{"formula": "CrN", "sg": "No. 139", "xc": "r²SCAN+rVV10", "remark": "doubtful", "near-Fermi-level density of states (DOS, window half-width ≈ 0.4 eV) [states/eV per atom]": 0.099}
{"formula": "PtNiCuAl3", "sg": "No. 160", "xc": "rev-vdW-DF2", "near-Fermi-level density of states (DOS, window half-width ≈ 0.4 eV) [states/eV per atom]": 0.506}
{"formula": "Zr2CS MAX phase", "sg": "P63/mmc", "case": "Cl substituting for S, 1 in 8", "xc": "GGA-PBEsol", "near-Fermi-level density of states (DOS, window half-width ≈ 0.4 eV) [states/eV per atom]": 0.257}
{"formula": "SnGe2", "sg": "No. 164", "xc": "SCAN", "near-Fermi-level density of states (DOS, window half-width ≈ 0.4 eV) [states/eV per atom]": 0.065}
{"formula": "ordered TiNb0.5Ta0.5Al4", "sg": "No. 8", "xc": "GGA-PBEsol", "near-Fermi-level density of states (DOS, window half-width ≈ 0.4 eV) [states/eV per atom]": 0.438, "alloy formation enthalpy from the Cm parent compounds Ti3TaAl8 and Nb3TaAl8 [meV/atom]": -2.143}
{"formula": "BaCaLi2Zn2", "sg": "Amm2", "xc": "WC", "near-Fermi-level density of states (DOS, window half-width ≈ 0.4 eV) [states/eV per atom]": 0.699}
{"formula": "ordered Sn0.25Si0.25Ge0.5", "sg": "No. 156", "xc": "GGA-PBEsol", "near-Fermi-level density of states (DOS, window half-width ≈ 0.4 eV) [states/eV per atom]": 0.119}
{"formula": "Pt3Ag", "sg": "No. 65", "case": "neutral silver-site vacancy (VAg), +0.5% biaxial strain in the (110) plane, 32-atom supercell", "xc": "r²SCAN+SOC", "near-Fermi-level density of states (DOS, window half-width ≈ 0.4 eV) [states/eV per atom]": 0.869}
{"formula": "TiCoSi", "sg": "P-62m", "xc": "GGA-PBEsol", "near-Fermi-level density of states (DOS, window half-width ≈ 0.4 eV) [states/eV per atom]": 0.738}
{"formula": "Mg2AgCuAs2", "sg": "No. 115", "xc": "GGA-PBE", "near-Fermi-level density of states (DOS, window half-width ≈ 0.4 eV) [states/eV per atom]": 0.102}
{"formula": "W2TiMoSi8", "sg": "No. 2", "xc": "GGA-PBEsol", "near-Fermi-level density of states (DOS, window half-width ≈ 0.4 eV) [states/eV per atom]": 0.287}
{"formula": "NbSi7C8", "sg": "P3m1", "xc": "GFN1-xTB (tight binding)", "near-Fermi-level density of states (DOS, window half-width ≈ 0.4 eV) [states/eV per atom]": 0.221}